DFT results

Crystal & Case & Functional & Remark & Result \\
\hline
amorphous oxide of Ga and Zn in the atomic ratio 2:1 & Ga atom (bonded to 4 O; 3.25 Å from the defect) (the lower in coupling of 2 such) at an O vacancy holding two H (charge 0; as two H on metals; the missing O was bonded to 2 Ga and 1 Zn; nearest metals Ga at 2.0 Å, Zn at 2.0 Å, Ga at 2.3 Å, Ga at 3.2 Å and Ga at 3.2 Å) & HSE06 on r2SCAN geometries & such values missed their lab check; a learned potential made the glass & ⁷¹Ga C_Q 7.3 MHz \\
amorphous oxide of Ga and Zn in the atomic ratio 1:5 & Ga atom (bonded to 4 O at 1.82 to 1.91 Å), defect-free, quenched sample 5 & LAK on r2SCAN geometries & such values missed their lab check; a learned potential made the glass & ⁷¹Ga C_Q -16.5 MHz \\
melt-quenched amorphous InGaZnO$_4$ (quench rate 3 K/ps) & Ga atom (bonded to 4 O; 2.92 Å from the defect) at interstitial H (charge +1; as a hydroxyl; nearest metals Ga at 2.5 Å, In at 2.7 Å, Ga at 2.9 Å, In at 3.1 Å and Zn at 3.1 Å) & LAK on r2SCAN geometries & such values missed their lab check; a learned potential made the glass & ⁷¹Ga C_Q 20.2 MHz \\
amorphous oxide with a metal composition of In:Ga:Zn = 1:1:2 & Ga atom (bonded to 4 O and 1 H; to 4 O without the defect; 1.74 Å from the defect) at interstitial H (charge -1; as H on metal; nearest metals Zn at 1.7 Å, Ga at 1.7 Å, Zn at 2.6 Å, Ga at 3.2 Å and In at 3.3 Å) & HSE06 on r2SCAN geometries & such values missed their lab check; a learned potential made the glass; usually not the lowest form at this charge; includes a lasting rearrangement of the glass & ⁷¹Ga C_Q 22.1 MHz \\
amorphous oxide of Ga and Zn in the atomic ratio 5:1 & Ga atom (bonded to 4 O; 3.02 Å from the defect) at interstitial H (charge +1; as a hydroxyl; nearest metals Ga at 2.4 Å, Ga at 2.4 Å, Ga at 2.8 Å, Ga at 3.0 Å and Ga at 3.1 Å) & LAK on r2SCAN geometries & such values missed their lab check; a learned potential made the glass; the sign means little, as η is near 1 & ⁷¹Ga C_Q 18.1 MHz \\
amorphous Ga-Zn oxide (Ga:Zn = 1:1) & Ga atom (bonded to 4 O; 3.76 Å from the defect) at interstitial H (charge -1; as a hydroxyl; nearest metals Zn at 2.5 Å, Ga at 2.6 Å, Ga at 2.6 Å, Zn at 2.7 Å and Zn at 2.9 Å) & r2SCAN & such values missed their lab check; a learned potential made the glass; metals trap two of the electrons & ⁷¹Ga C_Q -16.0 MHz; η$_Q$ 0.84 \\
amorphous oxide with a metal composition of In:Ga:Zn = 1:4:1 & Ga atom (bonded to 4 O; 3.36 Å from the defect) at interstitial H (charge -1; as H on metal; nearest metals Ga at 1.7 Å, Zn at 1.9 Å, Ga at 2.5 Å, Ga at 2.6 Å and Ga at 3.2 Å) & r2SCAN & such values missed their lab check; a learned potential made the glass; usually not the lowest form at this charge & ⁷¹Ga C_Q -17.7 MHz; η$_Q$ 0.45 \\
amorphous In-Ga oxide (In:Ga = 1:1) & Ga atom (bonded to 5 O at 1.90 to 2.09 Å), defect-free, quenched sample 6 & LAK on r2SCAN geometries & such values missed their lab check; a learned potential made the glass & ⁷¹Ga C_Q 15.3 MHz \\